Calculations on IrRuSe4 in Pnma with r2SCAN+rVV10 yield a net magnetic moment of 0.0 μB/atom.
With r2SCAN+rVV10, we obtain for Mo2Sb3P2 in P1 a net magnetic moment of 0.0 μB/atom.